First-principles data

Q: What does MACE-MPA-0 (machine-learned potential) give for a Nb-on-Ti substitution in TiWAl6 (P4/mmm) (1/4 substitution)?
A: The substitutional energy is -0.16 eV.

Q: What does DFT-HSE06 give for a Si-on-P substitution (site 2 of 4) in Ca2SnP2Cl2 (Pm) (with 12.5% silicon) (remark: doubtful: a missing or small moment may come from starting with too little spin, or none)?
A: The calculated electronic gap between occupied and empty levels is 0.000 eV, the total spin moment per cell is 0.000 μ_B and the largest on-site spin moment is 0.000 μ_B.

Task: estimate the DFT-PBEsol result for a neutral Nb vacancy in Nb (Im-3m) (32-atom cell) (remark: doubtful).
Answer: DOS near EF (about ±0.4 eV) 1.250 states/eV per atom

Q: What does HSE06@PBE give for the (11-20) surface of alpha-AgGaO2 (R-3m) (7.5 Å film)?
A: The electron affinity χ is 4.27 eV.

Task: estimate the HSE06@PBE result for a two-dimensional structure of Ga2TeSe (P6_3mc) (3-layer) (remark: doubtful).
Answer: ionisation energy 5.78 eV

Q: What does DFT-PBE give for a neutral O vacancy defect (next to 1 Mg and 3 Zn) in MgCdZn2O4 (P3m1) (32-atom supercell, referenced to the pure elements) (remark: doubtful: it includes the strain energy of another functional's geometry)?
A: The energy of formation is 4.13 eV.

Task: estimate the PBE+D3(BJ) result for WNbS3Te (P3m1).
Answer: lattice parameter a 3.230 angstrom and c lattice constant 12.77 angstrom

Q: What does PET-MAD-S 1.6+D3(BJ) (machine-learned potential) give for bismuth bromide (C2/m)?
A: The bulk modulus B0 is 12 GPa.